Calculated properties

[ωB97M-V//ωB97X-D3(BJ)] gas-phase ion-pair formation e⁻ + MoCpBr → MoBr⁺ + Cp⁻ + e⁻ (remark: not checked against measurements): minimum energy thermochemically required for the reaction at 0 K = 9.95 eV
[CCSD(T)//ωB97X-D3(BJ)] dissociative electron capture by gaseous RhHCl to give RhH + Cl⁻ (remark: not checked against measurements): minimum energy thermochemically required for the reaction at 0 K = -0.34 eV
[r²SCAN-D4//ωB97X-D3(BJ)] gas-phase DEA channel AlF3(C2H4) + e⁻ → AlF3⁻ + C2H4 (remark: not checked against measurements): minimum energy thermochemically required for the reaction at 0 K = -0.31 eV
[B2GP-PLYP-D3(BJ)//ωB97X-D3(BJ)] the gas-phase dissociative electron attachment e⁻ + CoCp(OH2) → Co(OH2) + Cp⁻ (remark: not checked against measurements): minimum energy thermochemically required for the reaction at 0 K = 1.77 eV
[CCSD(T)//ωB97X-D3(BJ)] the gas-phase dissociative electron attachment e⁻ + ICl3 → ICl2 + Cl⁻ (remark: not checked against measurements): minimum energy thermochemically required for the reaction at 0 K = -1.91 eV
[r²SCAN-D4//ωB97X-D3(BJ)] dissociative electron capture by gaseous BHCl2 to give BCl2 + H⁻ (remark: not checked against measurements): minimum energy thermochemically required for the reaction at 0 K = 3.53 eV
[B2GP-PLYP-D3(BJ)//ωB97X-D3(BJ)] gas-phase dissociative electron attachment e⁻ + AlMe(NMe2)2 → Al(NMe2)2⁻ + CH3 (remark: not checked against measurements): minimum energy thermochemically required for the reaction at 0 K = 2.46 eV
[ωB97M-V//ωB97X-D3(BJ)] electron-induced dipolar dissociation of gaseous AsOF3 into O⁻ and AsF3⁺ (remark: not checked against measurements; unsure, as CCSD(T) disagrees): minimum energy thermochemically required for the reaction at 0 K = 13.46 eV